Calculated properties

* magnesium antimonide (Mg₃Sb₂) (P3̄m1, trigonal): GW (G0W0@PBEsol) calculated lowest direct band-gap energy E_dir 1.647 eV
* Cu₂InScO₄ (P3̄m1, trigonal), with the lattice vectors of Cu₂InAlO₄: DFT-PBE calculated lowest direct band-gap energy E_dir 1.292 eV